First-principles data

Compound & System & Method & Remark & Result \\
\hline
half-monolayer (2×1) phase of O in triply coordinated sites on W(110) & surface W atom (bonded to O and 10 W, and to Si of the adsorbate; 1.1 Å below the adsorbate-free surface's top heavy atom) beside the adsorbed product of the step SiH3(NiPr2) → SiH3* + NiPr2*, surface concentration Γ = 0.88 nm⁻² & RPBE ΔSCF on r²SCAN+rVV10 geometries & its lab check passed, but had no case like this; the product may have lower forms & E$_{B}$(W 4f7/2) (E$_{F}$ = 0, calibrated to one experimental line) 31.31 eV; binding energy offset of the tungsten 4f7/2 photoemission peak from the substrate's own peak -0.08 eV \\
non-crystalline In–Ga–Zn oxide with [In]:[Ga]:[Zn] = 5:1:3 & Ga atom (bonded to 4 O; 3.00 Å from the defect) at an O vacancy holding one H (charge -1; as H on metal; the missing O was bonded to 4 In; nearest metals In at 1.7 Å, In at 1.8 Å, In at 2.2 Å, In at 2.4 Å and Zn at 3.2 Å) & LAK on r²SCAN geometries & such values missed their lab check; a learned potential made the glass; it may ionize in a larger cell; metals trap two of the electrons, and in HSE06 such forms are almost never as stable as charge +1; the sign means little, as η is near 1 & ⁷¹Ga C_Q -11.1 MHz \\
half-monolayer (2×1) phase of O in triply coordinated sites on Mo(110) & C atom (in C8H21N2Si; bonded to 3 H and C; one of 4 alike) of reacted SiH2(NEt2)2 (split into C8H21N2Si (on O) and H (on Mo)), surface concentration Γ = 0.55 nm⁻² & PBEsol ΔSCF on r²SCAN+rVV10 geometries & not checked against measurements; other products may be lower; the hole is probably overscreened in this small cell & core-level C 1s binding-energy shift (relative to C bonded to 3 H and C in gaseous SiH2(NEt2)2, after adding the adsorbate-free surface's work function) -0.03 eV \\
a shorted capacitor of polar (Pca21) HfO2 (001) between Ti-ended TiN(111) electrodes & 8 cation planes thick, rock-salt TiN strained to fit the film, abrupt single-domain model, polarization counted from cubic fluorite, with 1/2 O removed for each outermost cation at its top interface, polarized toward the top interface, planes counted from the interface that the polarization points away from & r²SCAN+rVV10 & not checked against measurements & out-of-plane polar off-centering of cations relative to anions in cation plane 2 0.25 Å; out-of-plane polar off-centering of cations relative to anions in cation plane 3 0.26 Å; out-of-plane polar off-centering of cations relative to anions in cation plane 4 0.26 Å; out-of-plane polar off-centering of cations relative to anions in cation plane 5 0.26 Å; out-of-plane polar off-centering of cations relative to anions in cation plane 6 0.25 Å; out-of-plane polar off-centering of cations relative to anions in cation plane 7 0.24 Å \\
4H-SiC(000-1), with one H on each top C atom & etch step (*Si)3CH + F(g) → (*Si)3C• + HF(g) (F• taking H), 0.98 nm² cell & r²SCAN+rVV10 & on the hexagonally stacked one of this polytype's two terraces & zero-point energy correction to the reaction energy, from separated reactants to separated products -0.04 eV \\
the reaction Si2Cl6* → 2 SiCl3* on Si-terminated PtSi(011) (axes b < a < c) precovered with 15.8 Si per nm² & 1.58 nm² cell & rev-vdW-DF2 & this method missed its lab check on clean surfaces' barriers; the search may have missed a lower arrangement of the layer; DFT didn't follow the whole path & energy barrier for the surface reaction from the adsorbed initial state 0.66 eV; transition-state energy relative to the gas-phase reactant 0.06 eV \\
amorphous Ga-Zn mixed oxide with a molar Ga-to-Zn ratio of 5:1 & O atom (bonded to 2 Ga and 1 Zn; 3.94 Å from the defect) at interstitial H (charge -1; as H on metal; nearest metals Ga at 1.7 Å, Ga at 1.9 Å, Ga at 2.7 Å, Ga at 3.3 Å and Ga at 3.4 Å) & HSE06 on r²SCAN geometries & such values missed their lab check; a learned potential made the glass; usually not the lowest form at this charge; the sign means little, as η is near 1 & ¹⁷O C_Q 4.47 MHz \\
amorphous In-Zn mixed oxide with a molar In-to-Zn ratio of 2:1 & In atom (bonded to 5 O and 1 H; to 6 O without the defect; 1.86 Å from the defect) at interstitial H (charge -1; as H on metal; nearest metals Zn at 1.7 Å, In at 1.9 Å, In at 2.7 Å, In at 3.1 Å and In at 3.2 Å) & r2SCAN & such values missed their lab check, which had only other elements; a learned potential made the glass; usually not the lowest form at this charge & indium-115 quadrupolar coupling C_Q 177 MHz; η$_{Q}$ 0.72 \\